Calculated properties

* Sc₆BiSb₂Se₃ [C2/m, No. 12]: PBEsol bulk modulus 78 GPa
* VWPd [P4/nmm, No. 129]: PBEsol bulk modulus 233 GPa
* PbGe3Se4 [Pm]: r2SCAN+rVV10 bulk modulus 29 GPa
* FeCoPt₂ [Cm, No. 8]: SevenNet-l3i5 (machine-learned potential) bulk modulus 267 GPa
* Cr₅WOs₂S₈ [P1, No. 1]: PBEsol bulk modulus 180 GPa
* Ca₄MnCoTa₂O₁₂ [P-1, No. 2]: SevenNet-0 (machine-learned potential) bulk modulus 118 GPa
* Ga2AlN2P [Imm2]: PET-MAD-S 1.6 (machine-learned potential) bulk modulus 141 GPa
* CdPbP2 [I-42d]: r2SCAN bulk modulus 56 GPa
* Cu₃AgBi₂O₆ [P2₁/c, No. 14]: r2SCAN bulk modulus 104 GPa
* Pt3AuZn2 [P4/mmm]: PET-MAD-S 1.6 (machine-learned potential) bulk modulus 172 GPa
* infinite-layer SrCuO2 [P4/mmm]: r2SCAN bulk modulus 124 GPa
* Sr₄RhAg [C2/c, No. 15]: PET-OMAD-S (machine-learned potential) bulk modulus 23 GPa